Computed values

a W vacancy near the interface of amorphous HfO2 on monolayer WS2, 3.1 Å into the monolayer WS2 from interface 2, at a site bonded to 6 S
functional: HSE06+D3(BJ)
remark: one site in one model; this method missed its lab check
isotropic S-33 hyperfine coupling of the atom with the most spin (charge state +3): 22.2 MHz

an O vacancy with added S near the interface of monoclinic HfO2(001) on amorphous SiO2, 0.7 Å into the monoclinic HfO2 from interface 1
functional: HSE06
remark: one site in one model; this method missed its lab check
isotropic S-33 hyperfine coupling of the atom with the most spin (charge state +3): 47.2 MHz